DFT results

Task: estimate the CHGNet 0.3.0 (machine-learned potential) result for tetragonal LiCd2GaS4 (space group #82) ((001) plane strained biaxially by +3%).
Answer: volume 23.5 Å³/atom